First-principles data

Sr4TiO6 [I4/mmm, No. 139]
functional: r²SCAN
energy of formation: -3.20 eV/atom

SrIn2P2 [P63/mmc, No. 194]
functional: r2SCAN+rVV10
lowest optical vibration at Γ: 37 cm⁻¹
highest vibration at Γ, with the longitudinal shift: 320 cm⁻¹

Mg6Ti9N16 [R-3m], interstitial Cu
functional: r²SCAN
remark: may include the filling of a band
binding energy of one added Cu atom: -0.37 eV

Rh2As [Fm-3m]
functional: r2SCAN+rVV10
volume: 15.2 Å³/atom

HfAl4C4 [P-3m1]
functional: r²SCAN
energy of formation: -0.41 eV/atom

pilsenite (Bi4Te3)
functional: r2SCAN+D4
energy of formation: -0.20 eV/atom

Ta3AuC2Sb [P21/m, No. 11]
functional: GGA-PBEsol
shear modulus: 76 GPa
Young's modulus: 200 GPa

TiSn6O8 [F-43m, No. 216]
functional: r²SCAN
bulk modulus: 34 GPa

Cs3RbPtTe [Pmc21]
functional: r2SCAN+rVV10
volume: 43.2 Å³/atom

GaTe [R3m]
functional: the study of doping limits (r2SCAN+rVV10, against HSE06's band edges)
p-type doping limit above the valence-band top: -1.22 eV

RbGdIn7Ga3Te12 [C2, No. 5]
functional: HSE06
calculated band gap: 0.56 eV

phenacite-type LiZnAsO4
functional: HSE06
calculated least direct gap: 5.17 eV
calculated band gap with spin-orbit coupling: 5.17 eV